Simulation summary

Q: What does LAK give for SnMn₃N (space group P4̄m2) (remark: doubtful: it includes the strain energy of another functional's geometry)?
A: The heat of formation is -0.01 eV/atom.

Task: estimate the PBE+D4 result for ordered AlSe₀.₅S₀.₅ (space group P6̄m2).
Answer: V/N 22.8 A^3/atom

Task: estimate the PBE+D3(BJ) result for ordered GaSe₀.₅S₀.₅ (space group P6₃mc) (-2% [11̄00] uniaxial strain).
Answer: electron band mass 0.41 mₑ

Task: estimate the r²SCAN result for GeZrO₄ (space group P4̄m2) (in the unit cell of HfZrO₄).
Answer: computed E_g (direct) 0.520 eV

Q: What does PET-OMAD-S (machine-learned potential) give for ordered In₀.₅Al₀.₅N (space group R3m) (-1.6% [0001] uniaxial strain)?
A: The ΔE vs. the undeformed cell is 3.094 meV per atom and the uniaxial stress (+ tensile, − compressive) is -4.737 GPa.

Task: estimate the GGA-PBE result for cubic CaTiO3 (space group Pm-3m) (remark: doubtful).
Answer: harmonic mean of the directional hole effective masses 1.151 mₑ

Q: What does r²SCAN give for TlSe-type InGaSe2 (space group I4/mcm) (-0.75% biaxial strain in the (110) plane)?
A: The V/N is 25.9 A^3/atom.

Q: What does rVV10 give for HgSn2ZnS4 (space group P4/nmm)?
A: The crystallographic density D_x is 5.196 g cm⁻³, the mean nearest-neighbor separation is 2.605 Å, the a is 4.981 Å, the cell parameter along the c axis is 16.27 Å and the average of the 4 shortest interatomic distances from the S site is 2.667 Å.

Q: What does Stillinger-Weber (force field) give for ordered HgSe₀.₄Te₀.₆ (space group Cm)?
A: The compression modulus is 46 GPa.

Task: estimate the PBE+D3+SOC result for trigonal Se (space group P3121) (+2% uniaxial strain along [11-20]) (remark: doubtful: it relaxed to a cell whose proportions differ from the given one's by over 8%).
Answer: harmonic mean of the directional hole effective masses 0.184 mₑ, ΔE vs. the undeformed cell 0.802 meV per atom and uniaxial stress (+ tensile, − compressive) 0.490 GPa
As measured, unstrained Se (trigonal, P3121) has a hole mass of 1.4 m_e (density-of-states).

Q: What does GGA-PBEsol give for NiPtGe₂ (space group Pmc2₁)?
A: The electronic density of states near the Fermi level (within about 0.2 eV) is 0.294 states/eV per atom.

Q: What does RPBE give for GaCrP (space group P-62m) (+1.6% uniaxial strain along [1-100], other dimensions held)?
A: The net magnetization is 0.25 Bohr magnetons per atom.